vdW-DF3-opt1 run on K2CuIrH6 in P-3m1, trigonal finished: CBM effective mass = 0.71 m_0
DFT-PBEsol run on La2CrNiO6 in R-3, rhombohedral finished: enthalpy of formation = -2.59 eV/atom
MACE-MPA-0 (machine-learned potential) run on YCu6O8 in Fm-3m, cubic, neutral vacant Y site (Va_{Y}), 60-atom supercell, elemental reference states finished: ΔE_f = 10.88 eV
DFT-PBEsol run on ErAl3B4O12 in R32, rhombohedral, neutral vacant B site (Va_{B}) (site 2 of 2), calculated in a cell of 40 atoms finished: total magnetization of the cell = 9 Bohr magnetons, largest local spin magnetic moment μ_spin = 2.908 Bohr magnetons
r²SCAN+D3(BJ) run on 2H-TaSe2, Ru at the Ta position (Ru_{Ta}), site fraction 1/8 (remark: doubtful: the cells may be in different spin or electronic states, so their differences needn't come from the stated change) finished: D(E) averaged from about 0.4 eV below to about 0.4 eV above E_F = 0.279 states/eV per atom, spin polarization P close to the Fermi level = -20.98 %, total magnetization of the cell = 4.004 Bohr magnetons, largest local spin magnetic moment μ_spin = 0.456 Bohr magnetons
DFT (r2SCAN) run on Fe10SnSi in C2/m, monoclinic (remark: doubtful: it includes the strain energy of another functional's geometry) finished: enthalpy of formation = 0.05 eV/atom
r²SCAN+rVV10 run on GaAlB2P4 in Pm, monoclinic, neutral antisite Al on the Ga sublattice (Al_{Ga}), 64-atom supercell, elemental reference states (remark: doubtful: the cell isn't fully relaxed) finished: ΔE_f = -0.25 eV
mBEEF run on MgCd3Hg4Te8 in Pm, monoclinic, neutral vacant Te site (Va_{Te}) (site 6 of 8), 32-atom supercell, elemental reference states (remark: doubtful: it includes the strain energy of another functional's geometry) finished: ΔE_f = 2.14 eV
PET-MAD-S 1.6+D3(BJ) (machine-learned potential) run on YGaSc4Al4N10 in C2 finished: enthalpy of formation = -1.67 eV/atom
r²SCAN-L run on CuAl6 in Fmmm, orthorhombic finished: theoretical E_g = 0.00 eV
DFT (r2SCAN) run on (001)-oriented SrCaAg surface in C2/m, monoclinic, 21.7 Å slab finished: surface energy = 0.57 J/m^2
DFT (r2SCAN) run on Ta3Mo in Fm-3m, cubic, neutral vacant Mo site (Va_{Mo}), supercell size: 32 atoms, chemical potential limit: Ta-rich finished: ΔE_f = 3.61 eV
DFT (r2SCAN) run on FeCo5Ni12 in Cmmm, orthorhombic, neutral vacant Co site (Va_{Co}) (site 3 of 3), 36-atom supercell, elemental reference states finished: ΔE_f = 1.70 eV
hybrid DFT (HSE06) run on (101)-oriented La2Pd2Sn surface in P4/mbm, tetragonal, 12.2 Å slab finished: D(E) averaged from about 0.2 eV below to about 0.2 eV above E_F = 0.480 states/eV per atom
DFT (LDA) run on Mg2NiAg in P4/mmm finished: D(E) averaged from about 0.4 eV below to about 0.4 eV above E_F = 0.410 states/eV per atom
DFT (r2SCAN) run on Co3N in P6322, F substituting for N, 1 in 6 finished: D(E) averaged from about 0.4 eV below to about 0.4 eV above E_F = 0.820 states/eV per atom, spin polarization P close to the Fermi level = -62.17 %, total magnetization of the cell = 26.98 Bohr magnetons, largest local spin magnetic moment μ_spin = 1.994 Bohr magnetons
rVV10 run on SnGe3PbC5 in R3m, rhombohedral finished: volume = 14.7 A^3/atom
DD-RSH-CAM run on Mg2C3 in Pnnm, orthorhombic, Au at the Mg position (Au_{Mg}), site fraction 1/12 (remark: doubtful: the run may have ended in a false, metastable or unconverged electronic or spin state) finished: theoretical maximum gap around the Fermi energy = 1.587 eV, theoretical energy gap between occupied and unoccupied states = 0.000 eV, total magnetization of the cell = 0.250 Bohr magnetons, largest local spin magnetic moment μ_spin = 0.039 Bohr magnetons
DFT (r2SCAN) run on VSiC2 in P3m1, trigonal finished: unit cell dimension a = 3.113 angstrom, unit cell dimension c = 15.59 angstrom
DFT-PBEsol run on BaMo2F8 in Immm, orthorhombic (remark: not the ground state; without LO-TO splitting) finished: highest-frequency Γ mode without LO–TO splitting = 537 cm⁻¹
hybrid DFT (HSE06) run on (010)-oriented HfTi2SiO8 surface in Cmm2, orthorhombic, 9.7 Å slab finished: theoretical E_g = 2.76 eV
DFT (r2SCAN) run on tetragonal Zn2TiO4, P at the Zn position (P_{Zn}) (4-fold site), site fraction 1/8 (remark: doubtful) finished: theoretical maximum gap around the Fermi energy = 1.437 eV [measured: undoped Zn2TiO4 (cubic inverse spinel, Fd-3m): optical gap = 3.56 eV (direct Tauc plot, phase assigned within multiphase powder, diffuse reflectance Tauc plot)]
WC run on In4Ga4As3Sb5 in P1, triclinic, neutral vacant Ga site (Va_{Ga}) (site 3 of 4), calculated in a cell of 32 atoms finished: theoretical energy gap between occupied and unoccupied states = 0.000 eV
DFT (LDA) run on (101)-oriented Zr5Ru4Cu surface in P4/mmm, tetragonal, 12.6 Å slab (remark: doubtful: it includes the strain energy of another functional's geometry) finished: surface energy = 2.86 J/m^2
DFT-PBEsol run on V4PS8 in F-43m finished: D(E) averaged from about 0.4 eV below to about 0.4 eV above E_F = 0.652 states/eV per atom, spin polarization P close to the Fermi level = -1.00 %, largest local spin magnetic moment μ_spin = 0.158 Bohr magnetons
DFT-PBEsol run on (100)-oriented AgSn4Sb5 surface in I4/mmm, tetragonal, 8.5 Å slab (remark: doubtful: this method may have relaxed the cell to another structure than the given one) finished: E_vac − E_F = 4.57 eV
r²SCAN+SOC run on TiVRu in I4mm, tetragonal, W at the Ti position (W_{Ti}), site fraction 1/9 finished: ΔE_sub = 0.83 eV
hybrid DFT (HSE06) run on ZrIr2Cu in P4/mmm, tetragonal, neutral C in an interstitial position (C_{i}), calculated in a cell of 32 atoms finished: D(E) averaged from about 0.4 eV below to about 0.4 eV above E_F = 0.294 states/eV per atom
r²SCAN+D4 run on orthorhombic ZnSiN2, substitutional B on the Zn site, 1-in-8 replacement finished: total magnetization of the cell = 1 Bohr magnetons, largest local spin magnetic moment μ_spin = 0.088 Bohr magnetons
hybrid DFT (HSE06) run on Zr3TiO8 in I-42m, tetragonal, neutral vacant Zr site (Va_{Zr}) (8-fold site), calculated in a cell of 24 atoms finished: theoretical maximum gap around the Fermi energy = 2.260 eV, theoretical energy gap between occupied and unoccupied states = 0.681 eV, total magnetization of the cell = 4 Bohr magnetons, largest local spin magnetic moment μ_spin = 0.686 Bohr magnetons
SevenNet-0 (machine-learned potential) run on Mg3Y3Au2Al in P-62m, hexagonal, neutral vacant Mg site (Va_{Mg}), 27-atom supercell, elemental reference states finished: ΔE_f = 0.55 eV
N12 run on (100)-oriented CaAg3In surface in I4mm, tetragonal, 10.3 Å slab finished: E_vac − E_F = 3.32 eV